Cu/Cu(111), single adatom at an A-type step with alternating Cu and Co edge atoms was studied in transition-state theory on PBEsol (remark: the same calculation in r2SCAN+rVV10 missed its lab check on barriers; the added element's arrangement is assumed), where its hopping rate per path along the step edge, at its foot, at 25 °C equals 300000 s⁻¹, its hopping rate per path along the step edge, at its foot, at 100 °C equals 8.2e+06 s⁻¹, its hopping rate per path along the step edge, at its foot, at 250 °C equals 3.5e+08 s⁻¹ and its hopping rate per path along the step edge, at its foot, at 400 °C equals 2.8e+09 s⁻¹.